Calculated properties

compound & space group & functional & energy of mixing ΔE$_{mix}$ (reference states: Ge$_{3}$Si and Ge$_{3}$Sn, both in space group Cm) [meV atom⁻¹] \\
\hline
Ge$_{9}$Sn$_{2}$Si & Cm & DFT-PBEsol & 4.625 \\